| Formula | Symmetry | Method | Result |
|---|---|---|---|
| LaSF | P4/nmm | r²SCAN+SOC | valence-band split-off energy 0.16 eV; energy separation of the spin-split valence bands 0.00 meV; VB spin-splitting coefficient α 0.00 eV Å; SOC-induced conduction-band spin splitting 0.00 meV; conduction-band spin-splitting coefficient α 0.00 eV Å |
| Cd4Te3Se | P-43m | r²SCAN+SOC | valence-band split-off energy 0.74 eV; energy separation of the spin-split valence bands 0.00 meV; SOC-induced conduction-band spin splitting 0.00 meV |
| BaLuAgSe2S | Cmcm | r²SCAN+SOC | valence-band split-off energy 0.22 eV; energy separation of the spin-split valence bands 0.00 meV; VB spin-splitting coefficient α 0.00 eV Å; SOC-induced conduction-band spin splitting 0.00 meV; conduction-band spin-splitting coefficient α 0.00 eV Å |
| RbLi2PSe4 | I-42m, no. 121 | r²SCAN+SOC | valence-band split-off energy 0.20 eV; energy separation of the spin-split valence bands 25 meV; VB spin-splitting coefficient α 0.27 eV Å; SOC-induced conduction-band spin splitting 0.00 meV |
| Zn2GeSe4 | I-4, no. 82 | r²SCAN+SOC | valence-band split-off energy 0.37 eV; energy separation of the spin-split valence bands 0.00 meV; VB spin-splitting coefficient α 0.06 eV Å; SOC-induced conduction-band spin splitting 0.00 meV; conduction-band spin-splitting coefficient α 0.08 eV Å |
| LaY2N3 | C2/m, no. 12 | r²SCAN+SOC | valence-band split-off energy 0.066 eV; energy separation of the spin-split valence bands 0.00 meV; VB spin-splitting coefficient α 0.00 eV Å; SOC-induced conduction-band spin splitting 0.00 meV; conduction-band spin-splitting coefficient α 0.00 eV Å |
| Ga4GeSb2Te | I-42m, no. 121 | r²SCAN+SOC | valence-band split-off energy 0.61 eV; energy separation of the spin-split valence bands 0.00 meV; VB spin-splitting coefficient α 0.07 eV Å; SOC-induced conduction-band spin splitting 0.00 meV; conduction-band spin-splitting coefficient α 0.08 eV Å |
| LiAg3Br4 | I-42m | r²SCAN+SOC | valence-band split-off energy 0.14 eV; energy separation of the spin-split valence bands 0.00 meV; VB spin-splitting coefficient α 0.08 eV Å; SOC-induced conduction-band spin splitting 0.00 meV |
| CsCl-type caesium bromide | Pm-3m, no. 221 | r²SCAN+SOC | valence-band split-off energy 0.55 eV; energy separation of the spin-split valence bands 0.00 meV; VB spin-splitting coefficient α 0.00 eV Å; SOC-induced conduction-band spin splitting 0.00 meV; conduction-band spin-splitting coefficient α 0.00 eV Å |
| CuMgInTe3 | Cm, no. 8 | r²SCAN+SOC | valence-band split-off energy 0.45 eV; energy separation of the spin-split valence bands 2 meV; VB spin-splitting coefficient α 0.29 eV Å; SOC-induced conduction-band spin splitting 3 meV; conduction-band spin-splitting coefficient α 0.37 eV Å |
| RbNaPtF6 | P312, no. 149 | r²SCAN+SOC | valence-band split-off energy 0.69 eV; energy separation of the spin-split valence bands 10 meV; SOC-induced conduction-band spin splitting 26 meV |
| AgCuCdSiSe4 | I-4, no. 82 | r²SCAN+SOC | valence-band split-off energy 0.11 eV; energy separation of the spin-split valence bands 0.00 meV; SOC-induced conduction-band spin splitting 0.00 meV; conduction-band spin-splitting coefficient α 0.12 eV Å |
| calcium pyroniobate | Fd-3m, no. 227 | r²SCAN+SOC | valence-band split-off energy 0.022 eV; energy separation of the spin-split valence bands 0.00 meV; VB spin-splitting coefficient α 0.00 eV Å; SOC-induced conduction-band spin splitting 0.00 meV; conduction-band spin-splitting coefficient α 0.00 eV Å |
| CoScTe | F-43m, no. 216 | r²SCAN+SOC | valence-band split-off energy 0.090 eV; energy separation of the spin-split valence bands 0.00 meV; SOC-induced conduction-band spin splitting 0.00 meV |
| SrLaCuSeS2 | Cmcm, no. 63 | r²SCAN+SOC | valence-band split-off energy 0.055 eV; energy separation of the spin-split valence bands 0.00 meV; VB spin-splitting coefficient α 0.00 eV Å; SOC-induced conduction-band spin splitting 0.00 meV; conduction-band spin-splitting coefficient α 0.00 eV Å |
| BaCa4Se5 | C2/m, no. 12 | r²SCAN+SOC | valence-band split-off energy 0.40 eV; energy separation of the spin-split valence bands 0.00 meV; VB spin-splitting coefficient α 0.00 eV Å; SOC-induced conduction-band spin splitting 0.00 meV; conduction-band spin-splitting coefficient α 0.00 eV Å |
| Sr4As2O | I4/mmm, no. 139 | r²SCAN+SOC | valence-band split-off energy 0.24 eV; energy separation of the spin-split valence bands 0.00 meV; VB spin-splitting coefficient α 0.00 eV Å; SOC-induced conduction-band spin splitting 0.00 meV; conduction-band spin-splitting coefficient α 0.00 eV Å |
| cubic lanthanum aluminum oxide | - | r²SCAN+SOC | valence-band split-off energy 0.019 eV; energy separation of the spin-split valence bands 0.00 meV; VB spin-splitting coefficient α 0.00 eV Å; SOC-induced conduction-band spin splitting 0.00 meV; conduction-band spin-splitting coefficient α 0.00 eV Å |
| CuAu-ordered CuInS2 | P-4m2 | r²SCAN+SOC | valence-band split-off energy 0.059 eV; energy separation of the spin-split valence bands 0.00 meV; SOC-induced conduction-band spin splitting 1 meV; conduction-band spin-splitting coefficient α 0.25 eV Å |
| defect chalcopyrite HgAl2Se4 | - | r²SCAN+SOC | valence-band split-off energy 0.36 eV; energy separation of the spin-split valence bands 0.00 meV; VB spin-splitting coefficient α 0.09 eV Å; SOC-induced conduction-band spin splitting 0.00 meV |
| CdAl2Te3Se | P1, no. 1 | r²SCAN+SOC | valence-band split-off energy 0.71 eV; energy separation of the spin-split valence bands 0.00 meV; VB spin-splitting coefficient α 0.05 eV Å; SOC-induced conduction-band spin splitting 0.00 meV; conduction-band spin-splitting coefficient α 0.16 eV Å |
| Sr3LaP3 | P2_13, no. 198 | r²SCAN+SOC | valence-band split-off energy 0.067 eV; energy separation of the spin-split valence bands 0.00 meV; SOC-induced conduction-band spin splitting 0.00 meV |
| Na4SrHg3F12 | Im-3 | r²SCAN+SOC | valence-band split-off energy 0.026 eV; energy separation of the spin-split valence bands 0.00 meV; VB spin-splitting coefficient α 0.00 eV Å; SOC-induced conduction-band spin splitting 0.00 meV; conduction-band spin-splitting coefficient α 0.00 eV Å |
| AcMg3P3 | R-3, no. 148 | r²SCAN+SOC | valence-band split-off energy 0.11 eV; energy separation of the spin-split valence bands 0.00 meV; VB spin-splitting coefficient α 0.00 eV Å; SOC-induced conduction-band spin splitting 0.00 meV; conduction-band spin-splitting coefficient α 0.00 eV Å |